Calculated properties

At the r²SCAN level, a vanadium substitutional on Ti (site 1 of 2) in La₂O₉SiTi₂ (C2/m, no. 12) (on 1 of 4 sublattice sites) (remark: doubtful) shows a calculated widest gap near the Fermi level of 1.422 eV.